DFT-PBEsol gives cubic CsYbCl3 (+0.8% uniaxial deformation along [110]) an energy relative to the unstrained cell of 0.186 meV/atom and a uniaxial stress, positive in tension of 0.287 GPa.
revTPSS gives IrPtSi [F-43m] a density of states within about 0.2 eV of the Fermi level of 0.283 states/eV per atom and a mean Fermi velocity of 10.86 10⁵ m/s.
DFT-r2SCAN gives In4AlGaN6 [Pm] (-1% uniaxial deformation along [100]) an energy relative to the unstrained cell of 0.829 meV/atom and a uniaxial stress, positive in tension of -1.893 GPa.
PET-OMAD-S+D3(BJ) (machine-learned potential) gives gamma-H4NBr [P4/nmm] (-0.75% uniaxial strain along [100]) a lowest optical phonon at the zone centre (negative if imaginary) of 67.40 cm⁻¹.
vdW-DF3-opt2 predicts that CaPd2Sn [P4/mmm] has a density of states within about 0.2 eV of the Fermi level of 0.373 states/eV per atom and a mean Fermi velocity of 6.766 10⁵ m/s.
B1WC predicts that Pb2SnSSe2 [Fmm2] has a computed band gap of 0.5 eV.
PET-OMat-S (machine-learned potential) gives Pb4Ir2Pt2C3N [Fmmm] a formation energy of 0.6 eV/atom.
DFT-r2SCAN predicts that Ca4BaTe5 [I4/mmm] has an electron effective mass of 0.38 m_e.
DFT-r2SCAN predicts that CsIrTe2 [P63/mmc] has a computed band gap of 1.2 eV.
DFT-HSE06 gives delafossite CuAlO2 [R-3m] a computed band gap of 3.5 eV.
PET-OMAD-S (machine-learned potential) predicts that Sn3CSi2 [Imm2] has a volume of 23 Å³/atom.
MS-PBEl predicts that Ti2GeN [R-3m] has a density of states within about 0.2 eV of the Fermi level of 0.602 states/eV per atom and a mean Fermi velocity of 4.272 10⁵ m/s.